First-principles data

r²SCAN+rVV10 predicts that niobium vanadium sulfide (Nb5V3S20) (Cm) has a mean Bader charge (Nb) of 1.88 e, a mean Bader charge (V) of 1.51 e and a mean Bader charge (S) of -0.70 e.